Simulation summary

[r²SCAN] V₃Mn₆Zn₂Cd (Cmmm) (remark: doubtful): formation energy = -0.16 eV/atom
[r²SCAN] Au₂In₂SnSb (P-4m2): D(E) averaged from about 0.2 eV below to about 0.2 eV above EF = 0.377 states/eV per atom, Drude ħω_p (rms average over x, y and z) = 6.096 eV, in-plane Drude plasma frequency = 6.081 eV, c-axis Drude plasma frequency = 6.125 eV, directionally averaged resistivity–mean free path product = 13.42 10⁻¹⁶ Ω m², (ρλ)_ab = 13.46 10⁻¹⁶ Ω m²
[r2SCAN0] RbSrSbCl₆ (P312), lattice fixed to that of RbCaSbCl₆: calculated bandgap = 5.28 eV
[r²SCAN] Hf₃TaN₄ (Pmm2): D(E) averaged from about 0.2 eV below to about 0.2 eV above EF = 0.311 states/eV per atom
[GGA-PBEsol] Pb₄Zn₂SnTe₇ (R3m), lattice fixed to that of Pb₄Cd₂SnTe₇: average nearest-neighbor distance = 3.040 Å, average distance from the Zn site to its 6 nearest neighbors = 2.981 Å
[GGA-PBEsol] Ti₂VC₂Si (P3m1): C33 = 384.6 GPa, C44 = 182.6 GPa, Voigt-Reuss-Hill Poisson ratio ν_VRH = 0.210, polycrystalline longitudinal sound velocity = 9.183 km/s, polycrystalline transverse sound velocity = 5.566 km/s, θD from the mean sound velocity = 818.1 K
[LAK] Mg₄Hg₂Te₃S₃ (P1) (remark: doubtful: it includes the strain energy of another functional's geometry): formation energy = -0.84 eV/atom
[r²SCAN] GaAlPSb (Pmm2): me* = 0.16 m₀
[r²SCAN] CsScTe2 (R-3m): atomic volume = 36.4 Å³/atom
[GGA-PBEsol] Cu₂ZnSnS₄ (CZTS) (I-42m), under uniaxial strain of +0.75% in the [100] direction: lowest q = 0 optical phonon frequency ν_opt (minus sign if imaginary) = 72.68 1/cm
[HSE] Cs₂SrPb₂Se₄ (C2/m), -0.5% (001) biaxial strain: calculated bandgap = 1.70 eV
[r²SCAN] CaAuAl (P-62m): volumetric mass density = 6.862 g/cm^3, average nearest-neighbor distance = 2.836 Å, a-axis length = 7.204 Å, lattice parameter c = 4.265 Å, average distance from the Au site to its 9 nearest neighbors = 2.916 Å